Simulation summary

PET-OMAD-S+D3(BJ) (machine-learned potential) predicts that SnZrHfS₆ [P3m1] has a bulk modulus of 47 GPa. PET-OMat-S (machine-learned potential) gives Ga3SbAs2 [P3m1] a bulk modulus of 52 GPa. GGA-PBE predicts that InBi (indium monobismuthide) [F-43m] has a bulk modulus of 30 GPa. EAM (force field) gives Pd₆PtCo₇ [P4/mmm] a bulk modulus of 196 GPa. DFT-LDA gives ScNiAs [F-43m] a bulk modulus of 141 GPa. PET-OMAD-S (machine-learned potential) predicts that GeTaCSn [P3m1] has a bulk modulus of 107 GPa. PET-OMAD-S (machine-learned potential) predicts that CdTe (cadmium(II) telluride) has a bulk modulus of 41 GPa. Experimentally, it has a bulk modulus of 42 GPa (zincblende). PET-MAD-S 1.6 (machine-learned potential) predicts that Sr₂NaSiBr [P4mm] has a bulk modulus of 15 GPa. GGA-PBE gives rock-salt LaP [Fm-3m] a bulk modulus of 73 GPa. Experiment gives LaP (Fm-3m) a bulk modulus of 67 GPa. GGA-PBE predicts that HgInNaSc [P4/nmm] has a bulk modulus of 49 GPa. EAM (force field) predicts that ordered W₀.₂₅Mo₀.₇₅ [Pmma] has a bulk modulus of 283 GPa. PET-MAD-S 1.6+D3(BJ) (machine-learned potential) predicts that Ga₃PAs₂ [P3m1] (in the unit cell of In₃PAs₂) has a bulk modulus of 25 GPa.